Within DFT-r2SCAN, Al3WO6 (space group R32) is found to have a net magnetic moment μ of 0.00 μB/atom.
MnCo2As (space group P4/nmm) was studied in DFT-r2SCAN, where its net magnetic moment μ equals 0.58 μB/atom.
Within DFT-r2SCAN, GeRu2O5 (space group C2/c) is found to have a net magnetic moment μ of 0.00 μB/atom.
Within DFT-r2SCAN, MgRu (space group P63/mmc) (remark: the magnetic order is undecided) is found to have a net magnetic moment μ of 0.00 μB/atom.
Within DFT-r2SCAN, Ir2SiO6 (space group P42/mnm) is found to have a net magnetic moment μ of 0.00 μB/atom.
Al(H2PO4)3 (space group R3c) was studied in r2SCAN+rVV10, where its net magnetic moment μ equals 0.00 μB/atom.
Within r2SCAN+U, Li5Cr6O12 (space group C2/c) (remark: the magnetic order is undecided) is found to have a net magnetic moment μ of 0.00 μB/atom.
Within r2SCAN+rVV10, Ag23Cd15Zn6S9 (space group P-4m2) is found to have a net magnetic moment μ of 0.00 μB/atom.
Within DFT-r2SCAN, Na5Ni5Al8O24 (space group Amm2) (remark: the magnetic order is undecided) is found to have a net magnetic moment μ of 0.07 μB/atom.
Mg4(BH4)(BO3)2F (space group C2/c) was studied in r2SCAN+rVV10, where its net magnetic moment μ equals 0.00 μB/atom.
Within DFT-r2SCAN, Gd2Zr2O7 pyrochlore is found to have a net magnetic moment μ of 0.00 μB/atom.
Ca3RuO5 (space group Cc) was studied in DFT-r2SCAN, where its net magnetic moment μ equals 0.00 μB/atom.
Within DFT-r2SCAN, Co3RhSi2 (space group R-3m) (remark: the magnetic order is undecided) is found to have a net magnetic moment μ of 0.00 μB/atom.
Within r2SCAN+rVV10, FeSc2TaS6 (space group P3m1) is found to have a net magnetic moment μ of 0.00 μB/atom.
Within r2SCAN+U, CaMnSi2O6 (space group C2/c) is found to have a net magnetic moment μ of 0.00 μB/atom.
AgFe4F14 (space group P-1) was studied in r2SCAN+U, where its net magnetic moment μ equals 0.00 μB/atom.
CuTi2MoO6 (space group P-1) was studied in r2SCAN+U, where its net magnetic moment μ equals 0.00 μB/atom.
Cu3AsTe4 (space group Cm) was studied in r2SCAN+rVV10, where its net magnetic moment μ equals 0.00 μB/atom.
SrV3NSe4 (space group Pmmn) was studied in r2SCAN+rVV10, where its net magnetic moment μ equals 0.00 μB/atom.
Within r2SCAN+rVV10, BiP2O6F (space group P21/m) is found to have a net magnetic moment μ of 0.00 μB/atom.
BaCu3NbO5 (space group P2221) was studied in DFT-HSE06, where its net magnetic moment μ equals 0.00 μB/atom.
Fe4SnSe3S2 (space group P1) was studied in r2SCAN+rVV10, where its net magnetic moment μ equals 0.00 μB/atom.
Within r2SCAN+rVV10, CoO(OH) (space group Pmn21) is found to have a net magnetic moment μ of 0.00 μB/atom.
Ir4B (space group R-3m) was studied in DFT-r2SCAN, where its net magnetic moment μ equals 0.00 μB/atom.